formula & space group & case & theory & remark & electron affinity [eV] \\
\hline
GeSc2Te4 (1 0 0) & I-4m2, #119 & d_slab = 14.6 Å & DFT-PBEsol & - & 4.33 \\
SnGe2 & Imma & (110) surface, 11.9 Å film, hydrogen-capped & HSEsol & doubtful: this k-mesh is coarse for a metal & 3.57 \\
CsICl6 (11-20) & R-3m, #166 & d_slab = 5.0 Å & mBEEF & - & 5.15 \\
B2NP (1 1 0) & Pmc2_1, #26 & d_slab = 10.0 Å & HSE12 & - & 3.70 \\